DFT results

formula, system, theory, remark, result
polar AbA BcB configuration of parallel bilayer WSe2, "under a normal load of 1 GPa, stacking sequence read from the bottom, uppercase = anion", LDA, not checked against measurements, VB edge position relative to E_vac on the upper side -5.166 eV; conduction band edge E_c relative to the vacuum level on the upper side -3.965 eV
"AlN(10-10), initially unterminated, after 2.2 N/nm² were exchanged for 3 F each", "reaction N(surface) + 3 HF(g) → 3 F(surface) + NH3(g), in-plane supercell area: 0.93 nm2", RPBE//r2SCAN+rVV10, not checked against measurements, "average ΔE of reaction over the coverage range from zero to the present coverage -5.82 eV; avg. reaction energy, initial coverage 1.1 nm⁻², final coverage as stated -5.42 eV"
reaction MoCp(CO)2(NO)* → Mo(cyclo[CCHCHCHCH])(CO)2(NO)* + H* on Mo(321), -, r2SCAN+rVV10//rev-vdW-DF2, this method puts whole depositions too far uphill, ΔE of reaction with adsorbates at infinite separation -0.69 eV
gaseous Ga(OiPr)2⁻, "singlet, anion of: diisopropoxogallium", ωB97X-D3(BJ), -, zero-point energy correction 5.295 eV
SnCl4 over a complete fcc-hollow H adlayer on Ru(0001), "not dissociated, surface concentration 0.99E14 cm-2", rev-vdW-DF2, not checked against measurements, adsorption energy E_ads (negative = exothermic) -0.40 eV
clean (110) facet of rutile-structured SnO2, "reaction Sn(OCH3)4* + 4 H* (on O) → Sn vacancy holding 4 H + Sn(OCH3)4(g) at a top Sn atom (originally bonded to 5 O), in-plane supercell area: 1.29 nm2", r2SCAN+rVV10, not checked against measurements; a state may be metastable; sensitive to the slab's thickness, etch product desorption energy 3.58 eV
"second transition state in the aqueous cleavage of the Si-O bond of C6H18O3Si3 (SMILES C[Si]1(C)O[Si](C)(C)[O:2][Si:1](C)(C)O1, between its mapped atoms) by OH⁻", "3 further explicit waters, etchant at 1 mol/L, associative path; at this point: Si-O breaks", ωB97M-V/SMD//B3LYP-D4, -, WBI of the Si–O bond to the leaving group 0.28; IAO partial charge of the central Si 1.66 e; net atomic charge of the leaving O from IAO population analysis -1.00 e
gaseous Y(NH2)3, -, PBE0-D3(BJ), -, "total dipole moment 0.00 D; HOMO energy, E_HOMO -6.39 eV; calculated HOMO–LUMO gap 5.21 eV; zero-point energy (ZPE) 188.9 kJ mol⁻¹; S° at T = 298 K 353 J/(mol K); harmonic IR peak position of the most intense band 563 cm-1"
charge-compensated wurtzite Al0.83Sc0.17N with 2.08% of the cation sites and 2.08% of the N sites vacant, "zero external stress, random alloy modelled by one Al39Sc8N47 SQS", r2SCAN+rVV10, -, mean net Bader charge of Al 2.49 e; mean net Bader charge of Sc 1.88 e; mean net Bader charge of N -2.39 e
dissociation of Al(CH3CH(CH3)O)I* into AlI* and CH3CH(CH3)O* on Al-terminated γ-TiAl(110), -, harmonic transition-state theory on RPBE//rev-vdW-DF2, -, "log10(k_f/s⁻¹) at 200 °C 4.3; log10(k_f/s⁻¹) at 300 °C 5.7; log10(k_f/s⁻¹) at 400 °C 6.8; log10 of the reverse rate constant in s⁻¹ at 300 °C, per site at unit coverages 8.3"
cyclo[CCHCHCHCH]* → CHCHCHCHC* on W(110), -, r2SCAN+rVV10//rev-vdW-DF2, not checked against measurements, ΔE of reaction with adsorbates at infinite separation -1.13 eV
β-phase Si3N4 (10-10) surface functionalized with NH2 at 4.5 groups/nm² and NH at 4.5 groups/nm², "etch step (*N)3Si(NH2) + HF(g) + HF(g) → (*N)2SiF(NH2) + *NH + HF(g) (HF breaking the Si-N back bond, with a second HF as the proton's relay), lateral cell size: 1.32 nm²", HSE06-D3(BJ)//r2SCAN+rVV10, -, "calculated E_gap (thin slab, incl. surface states, before reaction) 4.67 eV; energy of the highest occupied state of the initial slab, referenced to vacuum -5.52 eV; slab LUMO energy vs. vacuum before the reaction step -0.85 eV; calculated E_LUMO − E_HOMO of the reacted thin slab (surface states counted, any gas product removed) 4.69 eV; highest occupied orbital energy ε_HOMO of the slab relative to E_vac (post-step, any volatile product removed) -5.52 eV; bottom of the slab's unoccupied states relative to vacuum at the end of the step, with any evolved gas removed -0.83 eV"